Calculated properties

With r²SCAN, we obtain for MoNiP2 [#194] a percent change in lattice parameter a per 1% change in volume of 0.36 and a percentage change in lattice constant c for a volume change of 1% of 0.28.

Calculations on LaPS4 [#142] with r2SCAN+rVV10 yield a percent change in lattice parameter a per 1% change in volume of 0.40 and a percentage change in lattice constant c for a volume change of 1% of 0.21.